Simulation summary

## In₄IrY₅ (space group P4/mmm, no. 123), 193Ir Mössbauer spectrum
DFT-r2SCAN results
quadrupole splitting ΔE_Q of Ir: 1.08 mm/s
V_zz at the Ir nucleus: 6.98 ×10²¹ V/m²
quadrupole asymmetry parameter for iridium: 0.00

## IrCaGeSi₂ (space group I4mm, no. 107), 193Ir Mössbauer spectrum
DFT-r2SCAN results
quadrupole splitting ΔE_Q of Ir: -0.76 mm/s
V_zz at the Ir nucleus: -4.91 ×10²¹ V/m²
quadrupole asymmetry parameter for iridium: 0.00

## AuAgS₃ (space group P2₁/c, no. 14), 197Au Mössbauer spectrum
DFT-r2SCAN results
quadrupole splitting ΔE_Q of Au: -5.24 mm/s
V_zz at the Au nucleus: -49.2 ×10²¹ V/m²
quadrupole asymmetry parameter for gold: 0.17

## AuPt₅Ca₆ (space group Immm, no. 71), 197Au Mössbauer spectrum
DFT-r2SCAN results
quadrupole splitting ΔE_Q of Au: 0.27 mm/s
V_zz at the Au nucleus: 2.58 ×10²¹ V/m²
quadrupole asymmetry parameter for gold: 0.11

## IrRh₃Nb₁₂ (space group Pmmm, no. 47), 193Ir Mössbauer spectrum
DFT-r2SCAN results
quadrupole splitting ΔE_Q of Ir: 0.03 mm/s

## IrCo₅ (space group Pmmn, no. 59), 193Ir Mössbauer spectrum
DFT-r2SCAN results
quadrupole splitting ΔE_Q of Ir: -0.44 mm/s
V_zz at the Ir nucleus: -2.68 ×10²¹ V/m²
quadrupole asymmetry parameter for iridium: 0.67

## AuPt₂Ni (space group P4/mmm, no. 123), 197Au Mössbauer spectrum
DFT-r2SCAN results
quadrupole splitting ΔE_Q of Au: 0.00 mm/s
V_zz at the Au nucleus: 0.046 ×10²¹ V/m²
quadrupole asymmetry parameter for gold: 0.00

## Nb4AuC3 (space group P63/mmc), 197Au Mössbauer spectrum
DFT-r2SCAN results
quadrupole splitting ΔE_Q of Au: -3.61 mm/s
V_zz at the Au nucleus: -34.1 ×10²¹ V/m²
quadrupole asymmetry parameter for gold: 0.00

## Sn₄AuCu₂ (space group R3̄m, no. 166), 197Au Mössbauer spectrum
DFT-r2SCAN results
quadrupole splitting ΔE_Q of Au: -1.19 mm/s
V_zz at the Au nucleus: -11.2 ×10²¹ V/m²
quadrupole asymmetry parameter for gold: 0.00

## Zr3RhIrAuZn3 (space group P-6), 193Ir Mössbauer spectrum
DFT-r2SCAN results
quadrupole splitting ΔE_Q of Ir: 5.65 mm/s
V_zz at the Ir nucleus: 36.6 ×10²¹ V/m²
quadrupole asymmetry parameter for iridium: 0.00

## LiBaIrF6 (space group P312), 193Ir Mössbauer spectrum
DFT-r2SCAN results
quadrupole splitting ΔE_Q of Ir: -0.05 mm/s
V_zz at the Ir nucleus: -0.32 ×10²¹ V/m²
quadrupole asymmetry parameter for iridium: 0.00

## AuSrBaGeSi₂ (space group Fmmm, no. 69), 197Au Mössbauer spectrum
DFT-r2SCAN results
quadrupole splitting ΔE_Q of Au: 4.05 mm/s
V_zz at the Au nucleus: 35.7 ×10²¹ V/m²
quadrupole asymmetry parameter for gold: 0.65